DFT results

At the r2SCAN+U level, Ca$_{8}$AlCr$_{7}$F$_{40}$ (P-1) shows a formation energy per atom of -3.6 eV atom⁻¹. At the DFT (r2SCAN) level, the (001) surface of MgHf4N5 (I4/m) shows a r2SCAN E$_{ads}$(H$_{2}$, molecular) of -0.11 eV. At the hybrid DFT (HSE06) level, TiSn$_{2}$O$_{6}$ (P-42$_{1}$m) shows a computed minimum direct band gap of 3.70 eV. At the DFT (r2SCAN) level, Sc$_{7}$Al$_{8}$TaF$_{48}$ (P-1) shows a modulus of elasticity in shear of 29 GPa and a Young's modulus E of 62 GPa. According to DFT (r2SCAN), 1T-ZrS$_{2}$ has an average volume per atom of 24 Å^3/atom. At the DFT (r2SCAN) level, the (20-21) SrCd$_{2}$As$_{2}$ surface (P-3m1) shows a surface energy of 0.6 J m-2. At the a hydrogen-like model (on r2SCAN's band mass) level, interstitial Na in SrZn2O3 (Immm) (remark: a hydrogen-like estimate) shows a depth of the donor charge transition level from the CBM of 0.01 eV and an ionization energy of the deepest defect level, measured from the nearer band edge of 0.01 eV. According to RPA on RPBE's orbitals, for r2SCAN's lowest face, α-NaAlO$_{2}$ has a RPA surface energy of 0.85 J m-2. At the DFT (r2SCAN) level, interstitial hydrogen in BaPd$_{2}$As$_{2}$ (I4/mmm) shows a single-atom hydrogen binding energy in the host of -0.27 eV, a lattice volume expansion due to a single hydrogen interstitial of 2.3 Å3 and a change in total magnetization of the cell upon insertion of one H atom of 0.00 μ_B. According to hybrid DFT (HSE06), CaGa8Ge3Br32 (C2/m) has a computed E$_{g}$ of 3.6 eV. At the r2SCAN+rVV10 level, the (015) Ba$_{3}$In$_{4}$Bi$_{4}$ surface (Immm) shows a surface energy of 0.5 J m-2. At the hybrid DFT (HSE06) level, BiTiNbO$_{6}$ (Pna2$_{1}$) shows an average volume per atom of 12 Å^3/atom. At the hybrid DFT (HSE06) level, Ba$_{3}$SnO$_{5}$ (P4/ncc) shows a computed minimum direct band gap of 3.29 eV and a computed fundamental gap including spin–orbit effects of 3.29 eV. At the DFT (r2SCAN) level, Sc$_{3}$OsC$_{4}$ (Immm) shows a formation energy per atom of -0.6 eV atom⁻¹. At the DFT (r2SCAN) level, Fe$_{3}$Ni$_{2}$ (I4/mmm) (elements: metals) shows a minimum site-exchange energy of two unlike atoms of 0.32 eV. At the DFT (r2SCAN) level, the (0001) Hf$_{6}$In$_{2}$N surface (P-3m1) shows a surface energy of 1.8 J m-2. At the r2SCAN+rVV10 level, ScGaO3 (P63cm) shows an average volume per atom of 11 Å^3/atom. At the HSE06, as a correction to r2SCAN level, the (001) stannite Cu$_{2}$CdSiTe$_{4}$ surface (I-42m) shows an electron affinity (EA) from the HSE06 hybrid functional of 3.68 eV and an ionization energy of the lowest-energy surface (HSE06) of 5.01 eV. According to an optimally tuned hybrid (PBE-based, with a spin-orbit correction), CsAgHfSe$_{3}$ (Cmcm) has a computed difference between the minimum direct gap and the fundamental gap with the optimally tuned hybrid functional of 0.00 eV. At the r2SCAN, against HSE06's band edges level, interstitial Cl in Cu3PSe4 (Pmn21) shows an acceptor ionization energy of 0.86 eV and an ionization energy of the deepest defect level, measured from the nearer band edge of 0.20 eV. At the r2SCAN, with faces that PET-OMat relaxed and DFT didn't level, LaIr2In2 (P4/nmm) (face: (0 0 1)) shows an E$_{f}$ of a 5 nm particle (ML-relaxed slabs, no DFT relaxation) of -0.360 eV atom⁻¹. According to HSEsol, BaCuSe$_{2}$ (P4/nmm) has an average volume per atom of 25 Å^3/atom. At the DFT (r2SCAN) level, Ti$_{5}$Pt (Cmmm) shows a calculated density of 7.26 g cm⁻³, an energy above the lowest-energy combination of other phases of 80 meV/atom, an atomization energy per atom of 5.23 eV atom⁻¹ and a DOS at the Fermi level of 0.73 per eV per atom. According to DFT (r2SCAN), Na8ZrO6 (R-3) has a bulk modulus K of 75 GPa.